formula	symmetry	functional	remark	lattice thermal conductivity along the a axis at 300 K from the Boltzmann transport equation with r2SCAN+U [W/m-K]	b-axis κL at 300 K from the phonon BTE with r2SCAN+U [W/m-K]	lattice thermal conductivity along the c axis at 300 K (BTE, r2SCAN+U) [W/m-K]	lattice thermal conductivity along the most conductive direction at 300 K (BTE, r2SCAN+U) [W/m-K]	directionally averaged isotopically pure lattice thermal conductivity κ_lat at 300 K from the Boltzmann transport equation with r²SCAN+U [W/m-K]
AgCuO₂	C2/m, #12	r2SCAN+U	without scattering by electrons	2.23	25.38	6.32	25.38	11.18
KFePtO₄	P-1, #2	r2SCAN+U	without scattering by spins	9.79	7.57	2.82	9.81	6.60